DFT results

MnV2O2F8 (C2/m), at 1 GPa by HSE06 → magnetic moment per atom 0.38 μ_B/atom